Calculated properties

Calculations on C<sub>Sb</sub> in BiSbTe<sub>3</sub> in P2/m (an ordered alloy) with HSE06 yield a nearest-neighbor C-Te distance (charge state +1) of 2.06 Å, an off-centre displacement of the C atom at charge +1 of 1.36 Å, a nearest-neighbor C-Te distance (charge state 0) of 2.09 Å, an off-centre displacement of the C atom at charge 0 of 1.30 Å, a nearest-neighbor C-Te distance (charge state -1) of 2.23 Å and an off-centre displacement of the C atom at charge -1 of 0.57 Å.